Computed values

iron rhenium germanide (Fe9ReGe8) (Cmmm), close dopant pair; r2SCAN; average DOS within approximately ±0.4 eV of the Fermi level: 0.538 states/eV per atom; spin polarisation in the vicinity of the Fermi level: -11.22 %; total magnetic moment per cell: 39.36 μ_B; largest atomic spin magnetic moment: 2.468 μ_B; E(pair) − E(isolated defects): -0.890 eV